Computed values

Within LAK on r2SCAN geometries, an O atom (bonded to 3 Ga; 2.55 Å from the defect) at an O vacancy holding one H (charge -1; as H on metal; the missing O was bonded to 3 Ga; nearest metals Ga at 1.7 Å, Ga at 1.8 Å, Ga at 2.2 Å, In at 3.2 Å and Ga at 3.4 Å) in amorphous In-Ga mixed oxide with a molar In-to-Ga ratio of 1:5 (remark: such values missed their lab check; a learned potential made the glass; metals trap two of the electrons, and in HSE06 such forms are almost never as stable as charge +1) is found to have a quadrupole coupling C_Q of ¹⁷O of 6.31 MHz.

Within r2SCAN-D4/SMD//B3LYP-D4, the aqueous cleavage of the Si-Si bond of SiF3-SiH2CH3 (a cluster model of carbon-doped silicon) by F⁻ (extra explicit waters: 3, etchant: 1 M, mechanism: associative) (remark: this method missed its lab check) is found to have a Gibbs energy of the first intermediate relative to the separated reactants (adduct, 25 °C) of -17.1 kJ/mol, a Gibbs energy of the second transition state relative to the separated reactants (Si-O forms, 25 °C) of 6.9 kJ/mol, a Gibbs energy of the second intermediate relative to the separated reactants (adduct, 25 °C) of 2.5 kJ/mol, a Gibbs energy of the third transition state relative to the separated reactants (Si-Si breaks and H transfer, 25 °C) of 67.8 kJ/mol and a Gibbs energy of the product complex relative to the separated reactants (25 °C) of -132.0 kJ/mol.

In at the coincidence-site interface formed by joining Cu(111) to Ti(0001) (solute at the most open Cu position (substitutional), 0.66 nm² per solute, 4:3 matched surface cells, 30° in-plane twist, -0.6% and -0.6% strain on Ti) was studied in r²SCAN (remark: not checked against measurements; an idealized interface, with no sites tried inside the Ti), where its segregation energy from a substitutional site in bulk Cu (negative if bound) equals -0.11 eV.

Within RPBE//r2SCAN+rVV10, the etch step (*Ge)3GeH + MeOH(g) → (*Ge)3Ge(OCH3) + H2(g) (MeOH replacing H) on Ge(111), with one H on each top Ge atom (1.25 nm² cell) (remark: r2SCAN+rVV10 missed its lab check on barriers) is found to have an activation barrier (from the adsorbed state) of 1.76 eV, a transition-state energy (relative to the separated reactants) of 1.93 eV, a reverse barrier (from the adsorbed products) of 1.73 eV and an overall barrier (largest rise from any state to a later one, desorption included) of 1.93 eV.

the reactant complex of the gas-phase protolysis Ti(OH)3F + H2O → Ti(OH)4 + HF (singlet) was studied in ωB97X-D3(BJ), where its entropy at 298 K and 1 bar relative to the separated reactants equals -140.7 J/(mol K) and its total Hirshfeld charge on the first reactant's atoms equals -0.16 e.

Within r²SCAN, a vanadium-on-Hf substitution in hafnon (HfO4Si) (spin magnetic moments of 1 and 2 μB in charge states 0 and -1, respectively) (remark: the carrier changes its orbital on the way; such barriers missed their lab check, and real ones can be far lower) is found to have a Marcus capture barrier (electron capture at charge 0) of 1.64 eV and a Marcus capture barrier (hole capture at charge -1) of 0.24 eV.

the reaction Sc(N(CH3)2)3* → Sc(N(CH3)2)2* + N(CH3)2* on Al/Sc-terminated Al3Sc(111) precovered with 10.3 H per nm² (2.03 nm² cell) was studied in harmonic transition-state theory on optB88-vdW//rev-vdW-DF2 (remark: the same calculation in rev-vdW-DF2 missed its lab check on clean surfaces' barriers; may be too fast, as any rise to the separated fragments isn't counted), where its log10 of the reaction probability per collision from the gas (300 °C, if the layer doesn't block it) equals 0.0.

the product complex of the vapor-phase ligand redistribution PtCl2(CO)2 + Ga(CH3)3 → Pt(CH3)Cl(CO)2 + Ga(CH3)2Cl (total electron spin 0) was studied in ωB97X-D3(BJ), where its Pt-Cl distance (bond that the reaction breaks) equals 3.29 Å, its Pt-Cl Mayer bond order (bond that the reaction breaks) equals 0.11, its Ga-C distance (bond that the reaction breaks) equals 4.13 Å, its Ga-C Mayer bond order (bond that the reaction breaks) equals 0.00, its Pt-C distance (bond that the reaction forms) equals 2.07 Å and its Pt-C Mayer bond order (bond that the reaction forms) equals 0.91.